When monoclinic Ca(SH)Cl in C2/m, No. 12 is calculated with r2SCAN+rVV10, the E_f is -1.69 eV/atom.